Simulation summary

When the recoil ejection of Si from the surface of bare CoSi2(111), ending in a Si-Co-Si trilayer (kick along the outward normal to the Si atom, which has 3 Si-Si and 3 Si-Co bonds to the surface and is outermost, 1.10 nm² cell at 0 K, one trajectory after a recoil of 6.962 eV) is calculated with r2SCAN molecular dynamics, the magnetic moment within the Si's atomic spheres (at 89.27 fs) is 0.54 μB and the magnetic moment within the Si's atomic spheres (at 121.07 fs) is 0.56 μB.